Calculated properties

Zr3AlC2N2 (space group P3m1) / GGA-PBEsol / bulk modulus B<sub>0</sub>: 189 GPa
Cd<sub>2</sub>Ba<sub>2</sub>As<sub>2</sub>O (space group I4/mmm, #139) / GGA-PBEsol / bulk modulus B<sub>0</sub>: 47 GPa
NiRuW<sub>2</sub> (space group P4/mmm, #123) / PET-OMat-S (machine-learned potential) / bulk modulus B<sub>0</sub>: 275 GPa
Hf2ZrSe2Te4 (space group P3m1) / HSE06+D3(BJ) / bulk modulus B<sub>0</sub>: 37 GPa
FeNaO<sub>3</sub> (space group R-3c, #167) / HSE (remark: not the ground state) / bulk modulus B<sub>0</sub>: 162 GPa
TaSi2C3 (space group P3m1) / HSE / bulk modulus B<sub>0</sub>: 222 GPa
Ag<sub>2</sub>ZnSiS<sub>4</sub> (space group Pmn2<sub>1</sub>, #31) / GGA-PBEsol / bulk modulus B<sub>0</sub>: 71 GPa
AlPtY<sub>2</sub> (space group Amm2, #38) / GGA-PBEsol / bulk modulus B<sub>0</sub>: 84 GPa
Ga<sub>4</sub>In<sub>2</sub>Sb<sub>5</sub>P (space group Cm, #8) / GGA-PBEsol / bulk modulus B<sub>0</sub>: 51 GPa
AlTlMgSeTe<sub>3</sub> (space group P1, #1) / GGA-PBEsol / bulk modulus B<sub>0</sub>: 27 GPa
HfTa2Nb3C6 (space group P4/mmm) / PET-MAD-S 1.6 (machine-learned potential) / bulk modulus B<sub>0</sub>: 247 GPa
BaSrW2O8 (space group I-4) / GGA-PBEsol / bulk modulus B<sub>0</sub>: 66 GPa
ordered Ga<sub>0.4</sub>Al<sub>0.6</sub>Sb<sub>0.6</sub>As<sub>0.4</sub> (space group Imm2, #44) / PET-OMat-S (machine-learned potential) / bulk modulus B<sub>0</sub>: 53 GPa
La<sub>2</sub>CaSiO<sub>6</sub> (space group R-3, #148) / MACE-MPA-0 (machine-learned potential) / bulk modulus B<sub>0</sub>: 140 GPa
ordered AgBS<sub>1.5</sub>Se<sub>0.5</sub> (space group C2, #5) / PET-OMat-S (machine-learned potential) / bulk modulus B<sub>0</sub>: 84 GPa
Ga<sub>2</sub>In<sub>3</sub>ScN<sub>6</sub> (space group P3m1, #156) / MACE-MPA-0+D3(BJ) (machine-learned potential) / bulk modulus B<sub>0</sub>: 127 GPa
GaMg<sub>3</sub>N (space group Pm-3m, #221) / GGA-PBEsol / bulk modulus B<sub>0</sub>: 77 GPa
Nb<sub>7</sub>Ta<sub>2</sub> (space group C2/m, #12) / GGA-PBEsol / bulk modulus B<sub>0</sub>: 188 GPa
ordered BeZn<sub>0.5</sub>Cd<sub>0.5</sub>S<sub>2</sub> (space group Pc, #7) / GGA-PBEsol / bulk modulus B<sub>0</sub>: 82 GPa
SnAl<sub>3</sub>Sr<sub>2</sub> (space group R-3m, #166) / MACE-MPA-0 (machine-learned potential) / bulk modulus B<sub>0</sub>: 45 GPa
HfCuGa5 (space group P4/mmm) / HSE / bulk modulus B<sub>0</sub>: 93 GPa
ordered In<sub>0.25</sub>Ga<sub>0.25</sub>Al<sub>0.5</sub>Sb (space group Amm2, #38) / GGA-PBEsol / bulk modulus B<sub>0</sub>: 50 GPa
ordered Cd<sub>0.5</sub>Zn<sub>0.5</sub>S<sub>0.25</sub>Te<sub>0.75</sub> (space group P3m1, #156) / GGA-PBEsol / bulk modulus B<sub>0</sub>: 47 GPa
FeCo4Ge3 (space group P4/mmm) / r²SCAN / bulk modulus B<sub>0</sub>: 178 GPa